Calculated properties

Compound  Space group  Theory  net magnetic moment μ [Bohr magnetons per atom]
FeN2  No. 58  DFT (PBEsol)  0.02